First-principles data

With DFT (r2SCAN), we obtain for Ga5 Pt1 Sc6 (Cmmm) a permittivity at 633 nm (ε1) of -0.05 and a permittivity at 633 nm (ε2) of 21. With r2SCAN+rVV10, we obtain for Sb1 Se6 Zr2 (C2/m) a permittivity at 633 nm (ε1) of 5.2 and a permittivity at 633 nm (ε2) of 7.2. With DFT (r2SCAN), we obtain for La2 Rh3 Sn1 (R-3m) a permittivity at 633 nm (ε1) of -1.4 and a permittivity at 633 nm (ε2) of 21. Calculations on Li3 Tl1 (Fm-3m) with DFT (r2SCAN) yield a permittivity at 633 nm (ε1) of -9.7 and a permittivity at 633 nm (ε2) of 2.3.